DFT results

| Formula | Symmetry | System | Theory | Result |
|---|---|---|---|---|
| Ra5Nb2O10 | C2 | - | r²SCAN | volume per atom 17.8 Å^3/atom |
| lanthanum oxytelluride | I4/mmm, No. 139 | - | HSE06 | calculated smallest valence-to-conduction band separation at the same k-point 3.06 eV |
| Ca2H3Br | P-3m1 | - | HSE06 | calculated bandgap energy 2.54 eV |
| Th2Ni2In | P4/mbm | (210) surface, no spin | r2SCAN+rVV10 | surface energy σ 1.65 J/m² |
| Bi2 Nb3 Rh2 | P4/mmm, No. 123 | - | r2SCAN+rVV10 | magnetic moment 0.00 μ_B/atom |
| Ga1 Ge1 Li3 O5 | C2/m, No. 12 | - | r²SCAN | volume per atom 8.6 Å^3/atom |
| Cu3Rh/Rh(111) (ε = +1.5%) | - | - | RPBE | d-band centroid -1.99 eV; min. ΔEex with the 2nd layer 0.47 eV; signed deviation of OH from the scaling relation -0.17 eV |
| Bi2 Pd2 Pt7 Te6 | R3m, No. 160 | - | r2SCAN+rVV10 | E_form -0.31 eV/atom |
| hafnium nitride bromide | P4/nmm, No. 129 | - | r2SCAN+D4 | magnetic moment 0.00 μ_B/atom |
| Ge, doped with 10^20.48 cm⁻³ Ga, grown at 850 °C | - | - | VASP (PBEsol with hybrid band edges) | decimal logarithm of the hole number density per cubic centimetre 20.48; acceptor level EA 0.00817 eV |
| Ge1 O6 Pb1 Te1 | P312, No. 149 | - | r2SCAN+rVV10 | volume per atom 13.6 Å^3/atom |
| Ba1 Na4 O3 | C2/m, No. 12 | - | PBEsol | calculated bandgap energy 2.16 eV |
| AlB2-type thorium disilicide(20-21) slab | - | - | r2SCAN+rVV10 | surface energy σ 1.24 J/m² |
| zirconium nitride fluoride | P21/c, No. 14 | - | HSE06+D3 | E_form -2.73 eV/atom |
| ThInPo | I4/mmm | - | r²SCAN | magnetic moment 0.00 μ_B/atom |
| F7 Ga1 Pb2 | P-1, No. 2 | - | r²SCAN | ρ 7.21 g/cm3; cohesive energy Ec 4.18 eV/atom |